Simulation summary

Formula & Space group & Case & Functional & Remark & Result \\
\hline
bixbyite yttrium(III) oxide & - & migration of the Ca interstitial, path: the lowest for long-range travel, charge +2 & DFT (r2SCAN) & not checked against measurements & migration barrier 1.65 eV; migration volume (positive if pressure raises the barrier) 5.6 Å³; slope of the migration barrier with tensile biaxial strain in the (001) plane (minimum over orientations) -183 meV/%; slope of the migration barrier with tensile biaxial strain in the (001) plane (maximum over orientations) 32 meV/%; slope of the migration barrier with tensile strain under uniaxial stress along [110] (minimum over orientations) -154 meV/%; slope of the migration barrier with tensile strain under uniaxial stress along [110] (maximum over orientations) 55 meV/% \\
amorphous In-Zn-O with In:Zn = 1:3 & - & In atom (bonded to 6 O; 3.85 Å from the defect) at an O vacancy holding one H (charge -1; as H on metal; the missing O was bonded to 1 In and 3 Zn; nearest metals Zn at 1.9 Å, Zn at 2.1 Å, Zn at 2.1 Å, In at 2.2 Å and Zn at 3.1 Å) & DFT (r2SCAN) & not checked against measurements; a learned potential made the glass; it may ionize in a larger cell; metals trap two of the electrons, and in HSE06 such forms are almost never as stable as charge +1; without the cell's charged background, about 0.2 eV higher per unit of positive charge; with the core hole its sign may differ & initial-state In 1s binding-energy shift (relative to its element's mean in the defect-free film) -0.27 eV; initial-state In 1s binding-energy shift (relative to the same atom without the defect) -0.09 eV \\
gaseous InCl3(NH3) & - & name: amminetrichloroindium & binary-encounter-Bethe (BEB) theory on Hartree-Fock orbitals with an ωB97M-V threshold & this method missed its lab check & peak total electron-impact ionization cross section 15.9 Å² \\
aqueous-phase reaction [Si(O)(OSiH$_3$)$_3$]⁻ + HF → [Si(O)F(OSiH$_3$)$_2$]⁻ + SiH$_3$(OH) & - & in pure water, 1 M undissociated molecules, continuum solvation only & PBE0-D3(BJ)/SMD//B3LYP-D4 & checked against only a few measurements; the continuum hydrates HF too weakly; continuum solvation is poor at so high a charge & Gibbs energy of reaction at 25 °C -34.9 kJ/mol \\
Ru(0001), with a full layer of H in fcc hollows & - & N atom (bonded to 2 C and Si; N-C 1.48 Å, N-Si 1.77 Å) of intact adsorbed SiH2(NEt2)2, coverage 0.63 per nm² & PBEsol ΔSCF on r²SCAN+rVV10 geometries & not checked against measurements; at best metastable, as a reacted form is lower & core-level N 1s binding-energy shift (relative to N bonded to 2 C and Si in gaseous SiH2(NEt2)2, after adding the adsorbate-free surface's work function) -0.39 eV \\
CuAu-I ordered InGaAs2 & P-4m2 & Pd on Ga's site, In and Ga in alternate (001) planes (the real alloy is mostly random), charge -1 & DFT (r2SCAN) & such values missed their lab check; one k-point can split like atoms by about 0.3 eV & initial-state As 3d binding-energy shift from the perfect crystal (mean over 2 atoms 2.4 Å from the defect's centre, the lower in value of 2 sorts there) -0.27 eV; initial-state As 3d binding-energy shift from the perfect crystal (one atom 2.4 Å from the defect's centre, the higher in value of 2 sorts there) -0.19 eV; initial-state As 3d binding-energy shift from the perfect crystal (one atom 2.5 Å from the defect's centre) -0.34 eV; initial-state As 3d binding-energy shift from the perfect crystal (one atom 4.9 Å from the defect's centre) -0.23 eV \\
bare Rh(111) surface & - & ordered monolayer of the phosphonic acid C8H19O3P (R-PO(OH)2 → RPO3* + H2, R = octyl), 4.6 × 10¹⁴ molecules/cm², 2 per cell & optB88-vdW on rev-vdW-DF2 geometries & not checked against measurements; noisy by about 0.05 eV & work function of the uncoated surface 5.46 eV \\
hydroxyl-terminated wurtzite ZnO(0001) with bridging OH at a surface density of 5.6 nm⁻² & - & adsorbed product of the step O-Sn(OMe)3* + H2O → O-Sn(OH)(OMe)2* + MeOH (earlier: Sn(OMe)4 monomer binds at O-H and loses OMe as MeOH), adsorption density 0.92 nm⁻² & r²SCAN on r²SCAN+rVV10 geometries & the slab has an unscreened polarization field; the product may have lower forms & shift of the vacuum level by the adsorbate (relative to the adsorbate-free surface) 1.13 eV \\
elementary step SiH$_3$Cl* → SiH$_3$* + Cl* on TaSi$_2$(10$\bar{1}$2) (Si termination) with CH$_3$ pre-adsorbed at 7.9 per nm² & - & surface cell area 1.53 nm² & rev-vdW-DF2 & not checked against measurements; the surface itself rearranges; an adsorbed state may be short-lived; it may split as it lands; the layer has a lower arrangement that the search missed & reaction energy (each species adsorbed separately) -0.75 eV \\
InAlP2 & P-4m2 & Pt on In's site & G0W0 from r²SCAN + r²SCAN relaxation energies & spin-orbit coupling matters here, and is left out; less sure for a partly filled d or f shell; not converged with the cell's size; not checked against measurements & transition level above valence band (+1/0) 0.57 eV \\
amorphous Ga-Zn-O with Ga:Zn = 1:1 & - & O atom (bonded to 3 Ga; 2.90 Å from the defect) at an O vacancy (charge +2; the missing O was bonded to 1 Ga and 2 Zn; nearest metals Zn at 2.5 Å, Zn at 2.5 Å, Ga at 2.8 Å, Ga at 3.1 Å and Ga at 3.4 Å) & DFT (r2SCAN) & such values missed their lab check; a learned potential made the glass; includes a lasting rearrangement of the glass & quadrupole coupling C_Q of ¹⁷O 5.13 MHz; field-gradient asymmetry η 0.32 \\
aqueous Zr-O scission with the HF/H$_3$O⁺ pair as the etchant (Zr(OH)$_3$-OZr(OH)$_3$ cluster for ZrO$_2$) & - & reactants plus 3 explicit H2O, preformed etchant complex conc. 1 M, incoming group attaches to the metal first & ωB97M-V/SMD//B3LYP-D4 & this method missed its lab check; includes the metal's uptake of water; the metal may hold too few waters; forms with a further bridge, which can be much lower, were left out & Gibbs energy of the product complex relative to the separated reactants (25 °C) -165.6 kJ/mol \\
Ge(001)–GeO$_2$ interface & - & O atom (bonded to 2 Ge at 1.72 to 1.73 Å with an angle of 158°; 3.6 Å from the defect's centre; 2.9 Å into the amorphous GeO2 from the interface) at a Ge dangling bond (backed by two Ge and one O) with added F (charge 0; 0.1 Å into the Ge from the interface) in a stack & r²SCAN ΔSCF on HSE06 geometries & atoms' shifts narrowly missed their lab check; one small model of the interface & core-level O 1s binding-energy shift (relative to the mean line inside the amorphous GeO2 without the defect) -0.18 eV \\
strained Si pseudomorphic on Si$_{0.75}$Ge$_{0.25}$(001) & - & Si atom (bonded to 4 Si at 2.36 to 2.37 Å; 2.5 Å from the defect's centre; 0.7 Å into the Si from the interface) at interstitial H (charge -1; 1.9 Å into the Si from the interface) in a stack & HSE06 ΔSCF & atoms' shifts narrowly missed their lab check; one small model of the interface; the frozen core made Si's shifts 12% too large in test molecules; includes this model's interface dipole & core-level Si 2p binding-energy shift (relative to the mean line inside the Si0.75Ge0.25 without the defect) -0.35 eV \\
monoclinic ZrO2 & P21/c & As on Zr's site, net spin 1 μB at charge -2 and 0 μB at charge -3 & DD-r²SCAN & one charge is never the lowest (negative U); the same atoms are lower as another defect; a lower electronic state was found; such values missed their lab check & relaxation energy (charge -2, from the geometry of charge -3) 1.20 eV; Huang Rhys factor (charge -2, from the geometry of charge -3) 37; effective phonon energy (charge -2, along the -2/-3 configuration coordinate) 28 meV; relaxation energy (charge -3, from the geometry of charge -2) 1.11 eV; Huang Rhys factor (charge -3, from the geometry of charge -2) 30; effective phonon energy (charge -3, along the -2/-3 configuration coordinate) 31 meV \\
bare WC(0001), ending in W & - & ordered monolayer of the carboxylic acid C13H26O2 (R-COOH → RCOO* + ½ H2, R = dodecyl), 3.9 molecules per nm², 2 per cell & r²SCAN+rVV10 on rev-vdW-DF2 geometries & not checked against measurements; a carboxylate has bent over, and binds through its carbon too & reaction energy per molecule (from the uncoated surface and the gas, negative if favourable) -2.90 eV \\